Formula; Symmetry; Case; experimental value; Theory; Computed smallest valence-to-conduction band gap at the same k-point [eV]
GeSi₂O₆; C2; +2.4% biaxial strain in the (001) plane, other dimensions held; -; DFT-PBEsol; 4.588
copper tungsten sulfide; P4̄2m; +1.5% biaxial strain in the (001) plane; -; PBE0; 3.307
Ba₂SrTi₃O₉; Cmmm; +0.8% uniaxial strain along [100]; -; DFT-PBEsol; 1.948
HfZrN₂F₂; P4̄m2; +3% uniaxial strain along [110]; -; GW (G0W0@PBE); 4.620
K₂Au₄CdS₄; Ibam; -; -; HSE06@PBE; 3.022
4H-carborundum; -; -1% biaxial strain in the (11-20) plane; unstrained SiC (3C, F-43m): smallest direct gap 5.8 eV (X5v-X1c critical point transition, assigned with band calculation, reflectivity); PBE0@PBE; 5.083
Ge4SnSiN8; R3m; +1% biaxial strain in the (0001) plane; -; HSE06+D3(BJ); 2.750
W₃MoS₄Se₄; Cm; +1.6% biaxial strain in the (100) plane; -; GFN1-xTB (tight binding); 1.459
BaSrP4O12; P2/m; +2.25% shear strain between [100] and [010]; -; HSE06@PBE; 7.111
PbSnBr₂I₂; Pm; -; -; DFT (r2SCAN); 2.129
TiSi3C4; P3m1; -; -; DFT-PBE; 1.068
Ba4HfZrTi2O12; I4/mmm; +1% biaxial strain in the (001) plane; -; DFT-PBEsol; 2.291
aluminum orthotantalate; Cmc2₁; -; -; DFT (r2SCAN); 3.847
Zr₃GeO₈; I4̄2m; +1.6% biaxial strain in the (001) plane; -; HSE06@PBE; 5.942
Pb₂BiNbO₆; I4/m; -; -; HSE06@PBE; 2.792
ordered Sc₀.₅In₀.₅N; R3̄m; +4.5% uniaxial strain along [1-100]; -; HSE06+D3(BJ); 3.039